Sc₂RuNi (P4/mmm, no. 123), P = 20 GPa
functional: WC
remark: doubtful
average DOS within approximately ±0.2 eV of the Fermi level: 0.396 states/eV per atom
⟨vF⟩: 4.057 10⁵ m/s

RuNiP (P6̄2m, no. 189)
functional: GGA-PBEsol
average DOS within approximately ±0.2 eV of the Fermi level: 0.753 states/eV per atom
Hill shear modulus: 63.40 GPa
polycrystalline Young's modulus (Hill): 176.3 GPa
single-crystal elastic constant C11: 336.5 GPa
single-crystal elastic constant C12: 275.8 GPa
single-crystal elastic constant C13: 200.1 GPa

BaScZn₂Ge₂ (P3̄m1, no. 164)
functional: GGA-PBEsol
average DOS within approximately ±0.2 eV of the Fermi level: 0.459 states/eV per atom
Hill shear modulus: 38.20 GPa
polycrystalline Young's modulus (Hill): 94.75 GPa
single-crystal elastic constant C11: 124.7 GPa
single-crystal elastic constant C12: 28.19 GPa
single-crystal elastic constant C13: 43.81 GPa

NiCu₂Al (P4/mmm, no. 123)
functional: r2SCAN+rVV10
average DOS within approximately ±0.2 eV of the Fermi level: 0.443 states/eV per atom
⟨vF⟩: 5.715 10⁵ m/s

BaSrHfNbO₆ (F4̄3m, no. 216)
functional: OFR2
average DOS within approximately ±0.2 eV of the Fermi level: 0.229 states/eV per atom

TaAuAl (P6₃/mmc, no. 194)
functional: HSE12
average DOS within approximately ±0.2 eV of the Fermi level: 0.274 states/eV per atom
Hill shear modulus: 85.74 GPa
polycrystalline Young's modulus (Hill): 222.9 GPa
single-crystal elastic constant C11: 308.8 GPa
single-crystal elastic constant C12: 147.5 GPa
single-crystal elastic constant C13: 115.2 GPa

PtAg₃ (Pm3̄m, no. 221), biaxially strained by +2% in the (111) plane
functional: HSE12s
average DOS within approximately ±0.2 eV of the Fermi level: 0.232 states/eV per atom
strain energy per atom: 7.437 meV/atom
average in-plane stress (tensile positive): 3.515 GPa

FeB-type TiSi (Pnma), +3.38% shear strain between [100] and [010]
functional: revTPSS
average DOS within approximately ±0.2 eV of the Fermi level: 0.291 states/eV per atom
strain energy per atom: 8.904 meV/atom
shear stress τ: 5.802 GPa

ZrGaAl₂ (I4/mmm, no. 139)
functional: r²SCAN
average DOS within approximately ±0.2 eV of the Fermi level: 0.287 states/eV per atom
⟨vF⟩: 7.268 10⁵ m/s

InZn2Sn (Fm-3m)
functional: GGA-PBEsol
average DOS within approximately ±0.2 eV of the Fermi level: 0.433 states/eV per atom
unscreened plasma energy averaged over polarisation directions: 10.52 eV
direction-averaged ρλ: 6.776 10⁻¹⁶ Ω m²

Y₂HfNbSi₂ (P4̄m2, no. 115), at the lattice parameters of Y₂TaNbSi₂
functional: optB88-vdW
average DOS within approximately ±0.2 eV of the Fermi level: 0.986 states/eV per atom

HfTi₂Ru₃ (P4/mmm, no. 123)
functional: OFR2
average DOS within approximately ±0.2 eV of the Fermi level: 0.229 states/eV per atom

Sr₂AgGa (Fm3̄m, no. 225)
functional: LDA
average DOS within approximately ±0.2 eV of the Fermi level: 0.734 states/eV per atom
⟨vF⟩: 4.207 10⁵ m/s
Hill shear modulus: 18.18 GPa
polycrystalline Young's modulus (Hill): 47.17 GPa
single-crystal elastic constant C11: 51.54 GPa
single-crystal elastic constant C12: 32.35 GPa

Ta₂CN (P3̄m1, no. 164)
functional: HSE
average DOS within approximately ±0.2 eV of the Fermi level: 0.352 states/eV per atom

In₂BiSe (R3̄m, no. 166)
functional: GGA-PBEsol
average DOS within approximately ±0.2 eV of the Fermi level: 0.419 states/eV per atom
⟨vF⟩: 8.704 10⁵ m/s
Hill shear modulus: 16.61 GPa
polycrystalline Young's modulus (Hill): 45.13 GPa
single-crystal elastic constant C11: 74.24 GPa
single-crystal elastic constant C12: 40.03 GPa

HfTaV₂C₄ (Cmmm, no. 65)
functional: r2SCAN+SOC
average DOS within approximately ±0.2 eV of the Fermi level: 0.488 states/eV per atom